C5Hf3NbV (0 1 0) (Imm2, no. 44), t_film = 9.0 Å | GGA-PBEsol | surface energy per unit area 1.67 J m⁻²
Sn2V, (0001)-cut slab, roughly 7 Å in thickness, outermost Sn sites occupied by Pb | r²SCAN | work function Φ 3.95 eV
CoIr2Zn (1 0 0) (I-4m2, no. 119), t_film = 9.2 Å | GGA-PBEsol (remark: doubtful) | theoretical band gap 0.00 eV
B11 AuTi, tungsten replacing gold, 1/16 substitution | HSE | D(E) averaged from about 0.4 eV below to about 0.4 eV above E_F 0.434 states/eV per atom